Calculated properties

formula	system	theory	remark	O 1s XPS binding energy shift (initial-state approximation) referenced to the mean of all O sites in the defect-free film [eV]	change in the atom's initial-state O 1s binding energy on introducing the defect [eV]
a-GaZnO (Ga:Zn = 5:1)	O atom (neighbours Ga at 1.87 Å (which has 4 O), Ga at 1.87 Å (4 O), Zn at 1.97 Å (4 O); 2.53 Å from the defect) at an O vacancy (charge 0; the missing O was bonded to 2 Ga and 1 Zn; nearest metals Ga at 1.4 Å, Ga at 1.6 Å, Zn at 2.3 Å, Ga at 2.8 Å and Ga at 3.2 Å)	r2SCAN	not checked against measurements; a learned potential made the glass; with the core hole its sign may differ	0.50	0.49
a-InZnO (In:Zn = 1:2)	O atom (bonded to 4 Zn; 3.51 Å from the defect) at an O vacancy with one H 2.5 Å away (charge -1; as H on metal; the missing O was bonded to 1 In and 3 Zn; the metals nearest to the vacant site are In at 1.6 Å, Zn at 1.8 Å, Zn at 1.8 Å, Zn at 2.1 Å and In at 3.4 Å)	r2SCAN	not checked against measurements; a learned potential made the glass; it may ionize in a larger cell; metals trap two of the electrons, and in HSE06 such forms are almost never as stable as charge +1; without the cell's charged background, about 0.2 eV higher per unit of positive charge; with the core hole its sign may differ	-0.21	0.05
a-InZnO (In:Zn = 5:1)	O atom (bonded to 2 In and 1 Zn; 2.85 Å from the defect) at an O vacancy (charge +2; the missing O was bonded to 4 In; nearest metals In at 2.0 Å, In at 2.5 Å, In at 2.9 Å, In at 3.0 Å and Zn at 3.2 Å)	r2SCAN	not checked against measurements; a learned potential made the glass; includes a lasting rearrangement of the glass; without the cell's charged background, about 0.2 eV higher per unit of positive charge; with the core hole its sign may differ	0.45	0.23
amorphous phase of In-Ga-Zn-O with 2:1:3 cation stoichiometry	O atom (neighbours Ga at 1.88 Å (which has 4 O), In at 2.18 Å (5 O), In at 2.25 Å (4 O), In at 2.34 Å (5 O); 2.6 Å from the defect) at an O vacancy (charge 0; the missing O was bonded to 3 In; nearest metals In at 1.9 Å, In at 2.0 Å, In at 2.6 Å, Ga at 2.7 Å and Ga at 3.2 Å)	r2SCAN	not checked against measurements; a learned potential made the glass; with the core hole its sign may differ	0.19	0.23
a-InZnO (In:Zn = 1:5)	O atom (bonded to 2 In and 2 Zn; 3.05 Å from the defect) at an O vacancy (charge 0; the missing O was bonded to 2 In and 2 Zn; nearest metals Zn at 1.7 Å, In at 1.9 Å, In at 2.3 Å, Zn at 2.3 Å and Zn at 2.9 Å)	r2SCAN	not checked against measurements; a learned potential made the glass; it may ionize in a larger cell; with the core hole its sign may differ	0.14	0.07
a-GaZnO (Ga:Zn = 2:1)	O atom (bonded to 2 Ga and 1 Zn; 3.02 Å from the defect) at an O vacancy with one H 4.1 Å away (charge -1; as H on metal; the missing O was bonded to 2 Ga and 1 Zn; the metals nearest to the vacant site are Zn at 1.3 Å, Ga at 1.4 Å, Ga at 2.5 Å, Ga at 3.3 Å and Ga at 3.7 Å)	r2SCAN	not checked against measurements; a learned potential made the glass; metals trap two of the electrons; includes a lasting rearrangement of the glass; without the cell's charged background, about 0.2 eV higher per unit of positive charge; with the core hole its sign may differ	0.13	-0.62
amorphous phase of In-Ga-Zn-O with 3:1:2 cation stoichiometry	O atom (bonded to 2 In and 1 Ga; 2.56 Å from the defect) at an O vacancy holding two H (charge +2; as one H on metal and a hydroxyl; the missing O was bonded to 4 In; nearest metals In at 2.1 Å, In at 2.3 Å, In at 2.3 Å, In at 2.6 Å and Ga at 3.5 Å)	r2SCAN	not checked against measurements; a learned potential made the glass; without the cell's charged background, about 0.2 eV higher per unit of positive charge; with the core hole its sign may differ	0.55	0.50
amorphous phase of In-Ga-Zn-O with 1:4:1 cation stoichiometry	O atom (bonded to 1 In and 2 Ga; 3.22 Å from the defect) at interstitial H (charge +1; as a hydroxyl; nearest metals Ga at 2.4 Å, Zn at 2.5 Å, In at 2.6 Å, In at 2.8 Å and Zn at 3.4 Å)	r2SCAN	not checked against measurements; a learned potential made the glass; without the cell's charged background, about 0.2 eV higher per unit of positive charge; with the core hole its sign may differ	0.39	0.19